| Formula | Space group | System | Theory | Remark | Result |
|---|---|---|---|---|---|
| In$_{2}$Ba$_{3}$P$_{4}$ | C2/m, No. 12 | - | HSE06 | - | calculated band gap 0.93 eV |
| IrCr$_{5}$ | P4/mmm, No. 123 | (110) face, 6.0 Å slab | SOGGA | - | magnetic moment 0.00 μB per atom |
| Sn3Ge5Se3Te5 | Pm | neutral Sn interstitial, 32-atom cell | HSE06 | - | calculated gap between filled and empty levels 0.000 eV |
| MnMg$_{3}$O$_{4}$ | I4/mmm, No. 139 | (100) face, 6.4 Å slab | r2SCAN | not the ground state | ionization energy 2.47 eV |
| Bi$_{2}$Sb$_{4}$S$_{4}$Te$_{5}$ | - | Ge substituting for Bi (next to 2 S and 4 Te) in a sheet, 1 out of 4 | HSE06 | doubtful | electron affinity 5.15 eV |
| Al$_{2}$CuNi$_{2}$ | R3m, No. 160 | (11$\bar{2}$0) face, 5.3 Å slab | r2SCAN | - | work function 4.36 eV |
| SnGe$_{3}$Se$_{8}$ | C2, No. 5 | - | PBEsol | - | electron effective mass 0.24 electron masses |
| GeS$_{2}$ (germanium disulfide) | Fdd2, No. 43 | (100) face, 11.9 Å slab | TPSS | doubtful: the cells may differ in a second way, such as a distortion that only some of them made, so their differences needn't come from the stated change | ionization energy 6.26 eV |
| TbIr2Ge2 | P4/nmm | - | PET-OMat-S (machine-learned potential) | - | volume 18.1 Å³ per atom |
| GaVO$_{3}$ | Cmcm, No. 63 | (010) face, 12.1 Å slab | MACE-MPA-0 (machine-learned potential) | not the ground state | surface energy 0.54 J/m² |
| Ni$_{2}$Pd$_{4}$Ge$_{2}$Si | Amm2, No. 38 | Au substituting for Pd (site 1 of 3), 1 out of 16 | HSE06 | - | substitution energy 1.19 eV |
| Cd2Hg2SSe3 | Pm | Te substituting for Se (site 1 of 3), 1 in 12 | r2SCAN | - | substitution energy 0.30 eV |